Computed values

Calculations on a surface O atom (bonded to Si, and to Ti of the adsorbate; 0.1 Å below the adsorbate-free surface's top heavy atom) beside reacted Ti(NEtMe)4 (turned into C12H33N4Ti (with H from the slab, on O)) on α-cristobalite SiO$_{2}$(101) surface with 4.9 single silanol groups per nm² (surface coverage 0.61 nm⁻²) with HSE06 ΔSCF on r2SCAN+rVV10 geometries (remark: its lab check passed, but had no case like this; other products may be lower) yield a core-level O 1s binding energy (from the vacuum level of the adsorbate-free surface, calibrated to one measured line) of 535.67 eV and a core-level O 1s binding-energy shift (relative to the substrate's own line) of -2.28 eV.
With PBEsol ΔSCF on r2SCAN+rVV10 geometries, we obtain for a surface O atom (bonded to H and 2 Al, and to Hf of the adsorbate; donating an H bond to O; 1.5 Å below the adsorbate-free surface's top heavy atom) beside intact adsorbed Hf(OMe)4 on amorphous Al$_{2}$O$_{3}$ with a surface OH density of 7.2 nm⁻² (surface coverage 0.90 nm⁻²) (remark: its lab check passed, but had no case like this; one small patch, and a learned potential made the glass; the surface is metastable, as it has a lower form; partly dissociated, with a bond stretched by over 18%; a bond of the surface opens) a core-level O 1s binding energy (from the vacuum level of the adsorbate-free surface, calibrated to one measured line) of 537.40 eV and a core-level O 1s binding-energy shift (relative to the substrate's own line) of 1.36 eV.
Calculations on a surface O atom (bonded to 3 Hf, and to Mo of the adsorbate; 1.3 Å below the adsorbate-free surface's top heavy atom) beside the adsorbed product of the step O-H* + Mo(NtBu)2(NMe2)2 → O-Mo(NtBu)2(NMe2)* + HNMe2 on hydroxylated monoclinic HfO$_{2}$($\bar{1}$11) surface (2.3 terminal OH/nm², 2.3 bridging OH/nm²) (surface coverage 0.76 nm⁻²) with PBEsol ΔSCF on r2SCAN+rVV10 geometries (remark: its lab check passed, but had no case like this; the product may have lower forms) yield a core-level O 1s binding energy (from the vacuum level of the adsorbate-free surface, calibrated to one measured line) of 535.19 eV and a core-level O 1s binding-energy shift (relative to the substrate's own line) of -0.16 eV.